According to DFT-r2SCAN, cubic Au$_4$SnSb$_3$ (#221) has an unscreened Drude ħω_p of 9.14 eV, a lowest plasmon frequency of 9.79 eV, a −ε′/ε″ (633 nm) of 1.1, a solar absorptance of an opaque sample of 16 %, a light transmittance τ$_v$ of a 10 nm layer of 14 % and an average interband contribution to Im(ε) in the 800–2500 nm range of 35.

At the r²SCAN+rVV10 level, orthorhombic BaLaAuTe$_3$ (#62) shows a formation energy relative to the convex hull of 6 meV/atom, an atomisation energy per atom of 4.49 eV/atom, a ρ of 7.22 g/cm³ and a formation energy per atom including spin-orbit coupling of -1.515 eV/atom.